DFT results

At the HSE06 level, interstitial Ir in wurtzite GaN (P6$_3$mc) (charge +2, spin 1/2, about Cs symmetry, nucleus: Ga with 4 N at 1.90 to 1.92 Å, 3.49 Å from the atom with the most spin) (remark: this charge is never the stable one) shows a ⁶⁹Ga quadrupole coupling constant of 26.4 MHz, a nuclear quadrupole coupling asymmetry η of 0.26, a site spin magnetisation (Voronoi-cell integration) of 0.012 electrons, a local p-channel spin population (PAW-sphere projection) of 0.005 electrons and a d-orbital spin population in the atom's PAW sphere of 0.006 electrons.
At the HSE06 level, substitutional S on the O site next to a Ga vacancy defect in monoclinic Ga$_2$O$_3$ (charge 0, spin 1/2, on the Ga site with 4 O at a mean 1.84 Å and the O site with 3 Ga at a mean 1.87 Å, about C1 symmetry, nucleus: Ga with 3 O at 1.83 to 1.87 Å and 1 S at 2.30 Å, 2.3 Å from the atom with the most spin) (remark: a lower, rearranged state exists) shows a ⁶⁹Ga quadrupole coupling constant of 38.2 MHz, a nuclear quadrupole coupling asymmetry η of 0.43, a site spin magnetisation (Voronoi-cell integration) of 0.010 electrons, a s-orbital spin population in the atom's PAW sphere of -0.004 electrons, a local p-channel spin population (PAW-sphere projection) of -0.002 electrons and a d-orbital spin population in the atom's PAW sphere of 0.004 electrons.
At the DD-PBE0 on HSE06 geometries level, F on O's site next to Ga on Mg's site in MgO (Fm-3m) (charge +1, spin 1/2, about C4v symmetry, nucleus: Ga with 5 O at 1.94 to 2.15 Å, part of the defect and with the most spin) (remark: this charge is never the stable one) shows a ⁶⁹Ga quadrupole coupling constant of -25.2 MHz and a site spin magnetisation (Voronoi-cell integration) of 0.421 electrons.